Calculations on NiRh7Pd2 in C2 with DFT-PBEsol yield a net magnetic moment of 0.05 μB/atom.
With HSE12s, we obtain for the (010) surface of Zr2CoS4 in Cm (3.6 Å film) a net magnetic moment of 0.14 μB/atom.
Calculations on the copper molybdate-III (010) surface (9.7 Å thick) with DFT-r2SCAN (remark: not the ground state; doubtful: two programs disagree under PBEsol) yield a net magnetic moment of 0.17 μB/atom.
With DFT-HSE06, we obtain for the MnPdNiGa (100) surface in I-4m2, No. 119 (5.7 Å thick) a net magnetic moment of 1.21 μB/atom.